First-principles data

compound & space group & functional & workfunction [eV] \\
\hline
(112)-oriented Ni$_{3}$Cu surface & I4/mmm, no. 139 & r²SCAN & 4.89 \\